- gas-phase reaction In(OiPr) → In(OH) + propene: transition-state theory on r2SCAN-D4//PBE0-D3(BJ) (remark: not checked against measurements) log10 of the high-pressure-limit rate constant in s⁻¹ at 200 °C -14.2, log10 of the high-pressure-limit rate constant in s⁻¹ at 300 °C -9.3, log10 of the high-pressure-limit rate constant in s⁻¹ at 400 °C -5.9
- bare Ru(0001) surface, reaction [C4H9S]* + Hf(MeCp)2Me(OMe) → Me* + [C4H9S]Hf(MeCp)2(OMe) (Hf(MeCp)2Me(OMe) = methoxo(methyl)bis(methylcyclopentadienyl)hafnium) at a full inhibitor layer of butanethiol (bound by BuSH → C4H9S* + ½ H2; 5.7 per nm²), in-plane cell area 1.57 nm², pressure of the gas 10 Pa: transition-state theory on rev-vdW-DF2//r2SCAN+rVV10 (remark: not checked against measurements; an inhibitor lifts off the surface, over an unknown barrier; from a constrained structure, not a true saddle; with estimated vibrations) log10[k(250 °C)/s⁻¹] for the adsorbed precursor state reacting -56.6
- bare TiN(100), reaction [C5HF6O2]* + MoCl5 → Cl* + [C5HF6O2]MoCl4* at a full inhibitor layer of hexafluoroacetylacetone (enol) (bound by Hhfac → C5HO2F6* + ½ H2; 2.8 per nm²), 1.78 nm² cell: r2SCAN+rVV10 (remark: not checked against measurements; from a constrained structure, not a true saddle) ΔE_TS (vs. separated reactants) 2.31 eV
- tetragonal (P42/nmc) HfO2 with Ce on 12.5% of the cation sites, clamped to the polar phase's (001) plane at +2% biaxial strain, in its own lowest orientation, one quasi-random Hf28Ce4O64 cell: DFT (LDA) (remark: the same calculation in r2SCAN+rVV10 missed its lab check; the tetragonal cell is distorted, and is tetragonal only on average) average clamped static dielectric constant 18.8, static permittivity normal to the film at fixed strain, with its fourfold axis in the film's plane 20.2, lowest eigenvalue of the clamped static dielectric tensor 15.3, intermediate principal static κ at fixed strain 20.0, largest principal static dielectric constant at fixed strain 21.0